According to PBEsol, the zirconium tungsten tantalum silicide ZrW2TaSi4 in #6 has a theoretical density of 10.37 g/cm3, an average distance from each atom to its closest neighbor of 2.531 Å, a cell parameter a of 4.882 Å, a unit cell dimension b of 4.046 Å, a cell parameter along the c axis of 6.098 Å and a conventional-cell β of 90.96 °.
According to PBEsol, NaBO2 in P21/c has a theoretical density of 2.081 g/cm3, an average distance from each atom to its closest neighbor of 1.588 Å, a cell parameter a of 6.143 Å, a unit cell dimension b of 4.479 Å, a cell parameter along the c axis of 8.086 Å and a conventional-cell β of 109.2 °. Experimentally, NaBO2 (phase not stated) has a density of 2.46 g/cm³ (298 K, hexagonal crystals).